First-principles data

1. Al(CH2CHCH2)Cl adsorbed on the Al/Ir-terminated IrAl(110) surface: rev-vdW-DF2 smallest bond length between Al of the adsorbate and Ir of the surface 2.52 Å, shortest Al(adsorbate)–Al(surface) bond length 2.65 Å, smallest bond length between C of the adsorbate and Ir of the surface 2.20 Å, intra-adsorbate Al–C bond length 2.09 Å, length of the longest C-C bond within the adsorbed species 1.51 Å, intra-adsorbate Al–Cl bond length 2.14 Å